[r²SCAN+rVV10] IrMo5Te8 in P1, no. 1, no spin: ρ_calc = 7.92 g/cm^3, E_coh = 4.43 eV atom⁻¹, N(E_F) = 0.472 per eV per atom